With r2SCAN+SOC, we obtain for a (3 1 1)-oriented A15 tungsten surface (3.6 Å film) a work function of 4.66 eV. In the lab, W (bcc, Im-3m) shows a work function of 4.5 eV (single crystal, (311) face, probe-hole field emission microscopy).
Calculations on a two-dimensional crystal of CoSe (cobalt(II) selenide) (R-3m) (1 layer) with r2SCAN+rVV10 yield a work function of 4.52 eV.
With HSE06 hybrid DFT, we obtain for the (11-20) facet of Mg3N2 (magnesium nitride) (R-3c) (10.8 Å film) an electron affinity of 1.92 eV.
With rVV10, we obtain for Ti4Ru5Si (P4/mmm) a density of states within about 0.4 eV of the Fermi level of 0.271 states/eV per atom.
With PET-OMat-S (machine-learned potential), we obtain for a neutral Zn monovacancy (site 7 of 7) in ordered Hg0.125Zn0.875Se0.125Te0.875 (Pm) (32-atom cell, from the pure elements) a defect formation energy of 1.85 eV.
With PBEsol+DMFT, we obtain for Fe3Sn (P63/mmc) a largest lasting moment of a d shell in the paramagnet of 1.645 μB, a largest instantaneous moment of a d shell of 2.249 μB and a mass enhancement of the quasiparticles of 4.323.
With HSE06 hybrid DFT, we obtain for ScBiSe3 (P21/m) a calculated band gap of 1.58 eV.
Calculations on a (1 0 0)-oriented Sr2Sc2Bi2S surface (I4/mmm) (9.7 Å film) with r2SCAN meta-GGA yield a work function of 2.83 eV.
With BEEF-vdW, we obtain for Cl substituting for Se (site 2 of 3) in ZrPt2S3Se3 (P3m1) (1 in 12) (remark: doubtful: it relaxed to a cell whose proportions differ from the given one's by over 8%) a substitution energy of 0.55 eV.
With MS-B86bl, we obtain for a (0 1 0)-oriented MoIr2 surface (Cmcm) (14.3 Å film) a density of states within about 0.2 eV of the Fermi level of 0.974 states/eV per atom.
Calculations on Cu3Ag (C2/m) with PET-OMAD-S (machine-learned potential) yield a volume of 12.7 Å³/atom.
With OFR2, we obtain for Ba3Ta2CrO9 (P-3m1) (remark: doubtful: it includes the strain energy of another functional's geometry) an energy of formation of -2.98 eV/atom.